Simulation summary

* FeSi-type ruthenium monosilicide (space group P2₁3): DFT-LDA mean atomic volume 12.8 Å3/atom